First-principles data

monoclinic ZrO2 (space group P21/c), W on Zr's site, charge +2, atom: Zr with 7 O at 2.04 to 2.22 Å, 4.0 Å from the defect by r²SCAN ΔSCF (remark: such values missed their lab check, which had only other elements) -> Zr 3d core-level shift (CLS) referenced to the ideal bulk crystal 0.49 eV, initial-state term of ΔEB(Zr 3d) (defective minus perfect crystal) 0.50 eV, final-state relaxation contribution to the Zr 3d BE shift from the perfect-lattice value -0.01 eV